First-principles data

We ran r2SCAN shifted to the HSE06 gap on CaTiSb(PO4)3 (R3c) and found that its refractive index at 589 nm (across c) is 1.83 and its refractive index at 589 nm (along c) is 1.84. When Cs5CdNi4F15 (P63/mmc) is calculated with r2SCAN+U, the volume is 16.9 Å³/atom. When spinel Sn3N4 (Fd-3m) is calculated with r2SCAN+SOC, the valence spin splitting is 0.00 meV, the valence spin splitting coefficient α is 0.00 eV Å, the conduction spin splitting is 0.00 meV and the conduction spin splitting coefficient α is 0.00 eV Å. When orthorhombic Bi4Au3Pd (Pmm2) is calculated with DFT (r2SCAN), the states at the Fermi level is 0.48 per eV per atom.